First-principles data

- ordered Sn0.5Si0.5O2 (space group P21, monoclinic), ε = +1.5% along [001], all other strain components zero: DFT (PBEsol) (remark: doubtful) hole mass (harmonic mean over directions) 5.138 m_e
- Al2NP (space group P-6m2, hexagonal): PBE+D3(BJ) hole mass (harmonic mean over directions) 1.187 m_e
- ordered Hf0.5Ti0.5O2 (space group Pnc2, orthorhombic): LAK hole mass (harmonic mean over directions) 1.633 m_e
- ordered Sn0.75Si0.25O2 (space group Pmmm, orthorhombic): DFT (PBEsol) hole mass (harmonic mean over directions) 1.755 m_e